DFT results

formula & space group & system & functional & remark & result \\
\hline
Ti$_{3}$Nb intermetallic & I4/mmm, #139 & - & PET-OMAD-S (machine-learned potential) & - & E − E(Pm$\bar{3}$m) -26.46 meV atom⁻¹ \\
MgB2TiO6 & R-3 & - & DFT-PBEsol & - & length of lattice vector a 4.657 Å; c-axis lattice parameter 14.52 Å; ρ 3.469 g/cm³; average nearest-neighbor distance 1.515 Å \\
CuAuZn2Ge2 & R3m & -3% uniaxial strain along [0001] & DFT-PBEsol & - & volume 16.9 Å^3/atom \\
CsRbYTlCl$_{6}$ & F$\bar{4}$3m, #216 & - & DFT (r2SCAN) & doubtful: it includes the strain energy of another functional's geometry & formation enthalpy -2.22 eV atom⁻¹ \\
Fe$_{2}$PtNi intermetallic & R$\bar{3}$m, #166 & - & DFT (r2SCAN) & doubtful: it includes the strain energy of another functional's geometry & formation enthalpy -0.04 eV atom⁻¹ \\
MgCdSSe & P3m1 & - & HSE06@PBE & - & calculated minimum direct band gap 2.188 eV \\
CoPt2Fe & R-3m & - & EAM (force field) & - & bulk modulus B$_{0}$ 217 GPa \\
Co$_{2}$PCl & P$\bar{4}$m2, #115 & - & DFT-PBE & - & near-Fermi-level density of states (DOS, window half-width ≈ 0.2 eV) 1.170 states/eV per atom; average electron speed at the Fermi level 1.489 10⁵ m/s; spin polarisation in the vicinity of the Fermi level -63.29 %; highest spin magnetic moment among all atomic sites 0.886 μ_B \\
barium strontium manganese oxide BaSr$_{2}$Mn$_{10}$O$_{17}$ & R$\bar{3}$m, #166 & - & PBE+U & - & length of lattice vector a 5.908 Å; c-axis lattice parameter 38.84 Å \\
InSc2F9 & Cmmm & - & DFT-PBEsol & - & lowest ω$_{opt}$(Γ) (< 0 if imaginary) 64.81 cm⁻¹; orientationally averaged electronic relative permittivity ε$_{r}$,∞ 2.211; directionally averaged long-wavelength refractive index 1.487 \\
Pd$_{2}$CoNi intermetallic & P$\bar{6}$m2, #187 & - & EAM (force field) & - & Hill shear modulus 49.94 GPa; Hill-averaged Young's modulus 136.0 GPa; c$_{11}$ 253.0 GPa; c$_{12}$ 149.3 GPa; c$_{13}$ 107.5 GPa; c$_{33}$ 243.5 GPa \\
ilmenite-type MgGeO3 & R-3 & - & DFT-PBE & - & electron band mass 0.30 mₑ \\
NbWTi2O8 & P2/m, No. 10 & +2% equibiaxial strain in (010), other strain components zero & RPBE & - & near-Fermi-level density of states (DOS, window half-width ≈ 0.4 eV) 0.500 states/eV per atom \\
cobalt monogermanide & P6$_{3}$/mmc, #194 & - & SevenNet-l3i5 (machine-learned potential) & - & volume 14.0 Å^3/atom \\
CoPtNi intermetallic & P3m1, #156 & +0.75% uniaxial strain parallel to [11$\bar{2}$0] & EAM (force field) & - & volume 12.2 Å^3/atom \\
GaAlP2 & P-4m2 & -0.5% biaxial strain in the (001) plane & DFT-PBE & - & volume 20.7 Å^3/atom \\